formula & space group & method & a-axis plasma frequency [eV] & plasma frequency along the b axis [eV] & ħω_p,c [eV] & largest principal value of the plasma frequency tensor [eV] \\
\hline
Ba2SnSbO6 & Fm-3m & r2SCAN+rVV10 & 3.66 & 3.66 & 3.66 & 3.66 \\
HfBeSi & P63/mmc & r2SCAN+rVV10 & 2.81 & 2.81 & 2.84 & 2.84 \\
In3BrCl3 & Pm-3m & r2SCAN+rVV10 & 3.33 & 3.33 & 3.33 & 3.33 \\
In3Se4 & C2/m & r2SCAN+rVV10 & 1.99 & 4.27 & 4.08 & 4.27 \\
KMoO3 & Pm-3m & r2SCAN+rVV10 & 5.14 & 5.14 & 5.14 & 5.14 \\
InF2 & Fm-3m & r2SCAN+rVV10 & 3.79 & 3.79 & 3.79 & 3.79 \\
L10 MgIn & - & r2SCAN+rVV10 & 9.69 & 9.69 & 9.13 & 9.69 \\
AsTeSe4 & C2/m & r2SCAN+rVV10 & 2.95 & 3.56 & 3.49 & 3.56 \\